First-principles data

Q: What does r2SCAN give for a F_As center in Al8SbAs7 in F-43m (ordered alloy, 24g, Al×4 at 2.47 Å on average)?
A: The fluorine Bader net charge at a total defect charge of +2 is -0.97 e and the fluorine Bader net charge at a total defect charge of 0 is -1.00 e.